First-principles data

Within r²SCAN, MgCu4Zn [F-43m, No. 216] is found to have an imaginary part of the interband dielectric function at 0.5 eV of 170, an imaginary part of the interband dielectric function at 0.75 eV of 44, an imaginary part of the interband dielectric function at 1 eV of 18, an imaginary part of the interband dielectric function at 1.25 eV of 9.3, an imaginary part of the interband dielectric function at 1.5 eV of 6.6 and an imaginary part of the interband dielectric function at 2 eV of 6.5.
FeIr4Zn2Ge [P4/mmm, No. 123] was studied in r²SCAN, where its imaginary part of the interband dielectric function at 0.5 eV equals 15, its imaginary part of the interband dielectric function at 0.75 eV equals 15, its imaginary part of the interband dielectric function at 1 eV equals 24, its imaginary part of the interband dielectric function at 1.25 eV equals 24, its imaginary part of the interband dielectric function at 1.5 eV equals 26 and its imaginary part of the interband dielectric function at 2 eV equals 22.
Sr3Rh3Sn [Cmcm, No. 63] was studied in r²SCAN, where its imaginary part of the interband dielectric function at 0.5 eV equals 36, its imaginary part of the interband dielectric function at 0.75 eV equals 30, its imaginary part of the interband dielectric function at 1 eV equals 25, its imaginary part of the interband dielectric function at 1.25 eV equals 21, its imaginary part of the interband dielectric function at 1.5 eV equals 20 and its imaginary part of the interband dielectric function at 2 eV equals 17.
Within r²SCAN+rVV10, RbTaTe3 [P63/mmc] is found to have an imaginary part of the interband dielectric function at 0.5 eV of 10, an imaginary part of the interband dielectric function at 0.75 eV of 6.1, an imaginary part of the interband dielectric function at 1 eV of 14, an imaginary part of the interband dielectric function at 1.25 eV of 20, an imaginary part of the interband dielectric function at 1.5 eV of 16 and an imaginary part of the interband dielectric function at 2 eV of 7.0.
RhVO4 [Cmmm, No. 65] was studied in r²SCAN, where its imaginary part of the interband dielectric function at 3 eV equals 6.1 and its imaginary part of the interband dielectric function at 5 eV equals 5.9.
Within r²SCAN, EuCu4As2 [R-3m, No. 166] is found to have an imaginary part of the interband dielectric function at 0.5 eV of 23, an imaginary part of the interband dielectric function at 0.75 eV of 20, an imaginary part of the interband dielectric function at 1 eV of 11, an imaginary part of the interband dielectric function at 1.25 eV of 8.3, an imaginary part of the interband dielectric function at 1.5 eV of 10 and an imaginary part of the interband dielectric function at 2 eV of 17.
Within r²SCAN, BaCaZn17 [R3m, No. 160] is found to have an imaginary part of the interband dielectric function at 3 eV of 13 and an imaginary part of the interband dielectric function at 5 eV of 3.7.
Within r²SCAN, Y2Au2Sn [P42/mnm] is found to have an imaginary part of the interband dielectric function at 3 eV of 13 and an imaginary part of the interband dielectric function at 5 eV of 5.6.
Within r²SCAN, Sc4GaPSe2 [P2/m, No. 10] is found to have an imaginary part of the interband dielectric function at 3 eV of 9.1 and an imaginary part of the interband dielectric function at 5 eV of 7.8.
Within r²SCAN, Y6C2PSe3 [C2/m, No. 12] is found to have an imaginary part of the interband dielectric function at 3 eV of 5.2 and an imaginary part of the interband dielectric function at 5 eV of 8.0.
Zr6CBi [R-3, No. 148] was studied in r²SCAN, where its imaginary part of the interband dielectric function at 3 eV equals 16 and its imaginary part of the interband dielectric function at 5 eV equals 9.2.
Within r²SCAN, Mg3AuSn [Pmma, No. 51] is found to have an imaginary part of the interband dielectric function at 3 eV of 9.1 and an imaginary part of the interband dielectric function at 5 eV of 2.6.
Pd3BiAs [Immm] was studied in r²SCAN, where its imaginary part of the interband dielectric function at 0.5 eV equals 114, its imaginary part of the interband dielectric function at 0.75 eV equals 66, its imaginary part of the interband dielectric function at 1 eV equals 40, its imaginary part of the interband dielectric function at 1.25 eV equals 33, its imaginary part of the interband dielectric function at 1.5 eV equals 25 and its imaginary part of the interband dielectric function at 2 eV equals 17.
Within r²SCAN, Zr3Ir2PdZnGa2 [Amm2, No. 38] is found to have an imaginary part of the interband dielectric function at 0.5 eV of 92, an imaginary part of the interband dielectric function at 0.75 eV of 40, an imaginary part of the interband dielectric function at 1 eV of 21, an imaginary part of the interband dielectric function at 1.25 eV of 19, an imaginary part of the interband dielectric function at 1.5 eV of 19 and an imaginary part of the interband dielectric function at 2 eV of 23.
Ag2Ru2O7 [Fd-3m] was studied in r²SCAN, where its imaginary part of the interband dielectric function at 0.5 eV equals 28, its imaginary part of the interband dielectric function at 0.75 eV equals 25, its imaginary part of the interband dielectric function at 1 eV equals 25, its imaginary part of the interband dielectric function at 1.25 eV equals 28, its imaginary part of the interband dielectric function at 1.5 eV equals 18 and its imaginary part of the interband dielectric function at 2 eV equals 13.
Within r²SCAN, YIrGa5 [P4/mmm, No. 123] is found to have an imaginary part of the interband dielectric function at 3 eV of 16 and an imaginary part of the interband dielectric function at 5 eV of 10.
YPd6Zn6 [Immm, No. 71] was studied in r²SCAN, where its imaginary part of the interband dielectric function at 0.5 eV equals 99, its imaginary part of the interband dielectric function at 0.75 eV equals 48, its imaginary part of the interband dielectric function at 1 eV equals 37, its imaginary part of the interband dielectric function at 1.25 eV equals 32, its imaginary part of the interband dielectric function at 1.5 eV equals 25 and its imaginary part of the interband dielectric function at 2 eV equals 14.
Zr2Ni4GaSb [P-3m1] was studied in r²SCAN, where its imaginary part of the interband dielectric function at 0.5 eV equals 30, its imaginary part of the interband dielectric function at 0.75 eV equals 22, its imaginary part of the interband dielectric function at 1 eV equals 28, its imaginary part of the interband dielectric function at 1.25 eV equals 18, its imaginary part of the interband dielectric function at 1.5 eV equals 13 and its imaginary part of the interband dielectric function at 2 eV equals 16.
Within r²SCAN, Zr4AuInN2 [P-6m2, No. 187] is found to have an imaginary part of the interband dielectric function at 0.5 eV of 23, an imaginary part of the interband dielectric function at 0.75 eV of 32, an imaginary part of the interband dielectric function at 1 eV of 36, an imaginary part of the interband dielectric function at 1.25 eV of 39, an imaginary part of the interband dielectric function at 1.5 eV of 32 and an imaginary part of the interband dielectric function at 2 eV of 18.
LaAu4Al4 [P4_2/nmc, No. 137] was studied in r²SCAN, where its imaginary part of the interband dielectric function at 0.5 eV equals 73, its imaginary part of the interband dielectric function at 0.75 eV equals 45, its imaginary part of the interband dielectric function at 1 eV equals 45, its imaginary part of the interband dielectric function at 1.25 eV equals 37, its imaginary part of the interband dielectric function at 1.5 eV equals 26 and its imaginary part of the interband dielectric function at 2 eV equals 21.
Within r²SCAN, Ti2MnFe [Fm-3m, No. 225] is found to have an imaginary part of the interband dielectric function at 3 eV of 15 and an imaginary part of the interband dielectric function at 5 eV of 8.5.
Within r²SCAN, Y4Zn2In5 [P2/m, No. 10] is found to have an imaginary part of the interband dielectric function at 3 eV of 15 and an imaginary part of the interband dielectric function at 5 eV of 6.2.
Sr4CaTa3O12 [Im-3m] was studied in r²SCAN, where its imaginary part of the interband dielectric function at 3 eV equals 0.01 and its imaginary part of the interband dielectric function at 5 eV equals 1.7.
Within r²SCAN, Ca3Au4Sn [R-3m, No. 166] is found to have an imaginary part of the interband dielectric function at 3 eV of 7.3 and an imaginary part of the interband dielectric function at 5 eV of 4.9.